compound  symmetry  method  energy of formation [eV per atom]  lab value
Na<sub>2</sub>TeO<sub>3</sub>  #14  r²SCAN+rVV10  -1.6  formation enthalpy = -1003 kJ/mol, or -1.733 eV/atom
Na<sub>2</sub>Nb<sub>3</sub>O<sub>6</sub>  #189  r2SCAN meta-GGA  -2.5  -
BiSbOS<sub>2</sub>  #11  r²SCAN+rVV10  -0.7  -
half-Heusler TaIrGe  -  DFT (PBE)  -0.6  -
Ba2BiBrCl6  Imm2  r²SCAN+rVV10  -2.2  -
BiSbF<sub>6</sub>  #31  rev-vdW-DF2  -2.4  -
K2TlAgF6  R3  r2SCAN meta-GGA  -2.3  -
MgIn<sub>2</sub>Te  #139  DFT (PBEsol)  -0.2  -